compound, symmetry, method, transverse wave speed cT in a polycrystalline solid [km/s], θD from elastic constants [K]
In4GaP5, I-4, GGA-PBEsol, 2.752, 315.6
ZnInGaSe₃Te, "P1, No. 1", GGA-PBEsol, 1.915, 211.8
CoAl2, P4/mmm, GGA-PBEsol, 4.296, 581.5
Mg2Cd2Se3S, Pmm2, PET-OMat-S (machine-learned potential), 2.574, 305.7